DFT results

| Compound | Case | Method | Remark | Result |
|---|---|---|---|---|
| OH-terminated amorphous Al2O3 (7.2 OH nm⁻²) | reaction O-[C3H9Si]* + InCp → O-In* + [C3H9Si]C5H5 (InCp = (cyclopentadienyl)indium) at a full inhibitor layer of (dimethylamino)trimethylsilane (bound by SiMe3(NMe2) + H* → SiC3H9* + C2H7N; 2.7 per nm²), less one molecule per cell,, 1.11 nm² cell, gas at 10 Pa | transition-state theory on rev-vdW-DF2//r2SCAN+rVV10 | not checked against measurements; one patch of a glass that a learned potential made; the slab has a lower form; with estimated vibrations | log10(k/s⁻¹) from the adsorbed state at 250 °C -9.6 |
| Ru(0001) with 1 ML of H in fcc hollow sites | reaction MoOCl4 → MoOCl3* + Cl*, 1.01 nm² cell, gas at 10 Pa | transition-state theory on rev-vdW-DF2//r2SCAN+rVV10 | this method missed its lab check on sticking probabilities; another reaction may be faster; the saddle may be that of another motion | log10 k_r (reverse reaction, k_r in s⁻¹) at 250 °C 11.1 |
| amorphous Si3N4 with 4.3 NH2 and 4.3 NH per nm² | bis(1-dimethylamino-2-propoxo)nickel adsorbed, 2.33 nm² cell | r2SCAN+rVV10 | a lower, reacted state exists; one patch of a glass that a learned potential made; the slab has a lower form | shift in the slab cell's dipole moment caused by adsorption (positive end towards vacuum counted as positive) 0.28 e Å; vibrational zero-point term in the adsorption energy 0.05 eV; entropy change on adsorption (harmonic approximation, 250 °C, 1 bar) -206 J/(mol K) |
| bare (111) face of copper | reaction [C2H3O2]* + Hf(OiPr)4 → OiPr* + [C2H3O2]Hf(OiPr)3* (Hf(OiPr)4 = tetraisopropoxohafnium) at a full inhibitor layer of acetic acid (bound by AcOH → C2H3O2* + ½ H2; 6.7 per nm²), 1.48 nm² cell | rev-vdW-DF2//r2SCAN+rVV10 | not checked against measurements; a lower path may exist | transition-state energy relative to the separated reactants 2.35 eV; activation barrier relative to the adsorbed state 3.02 eV |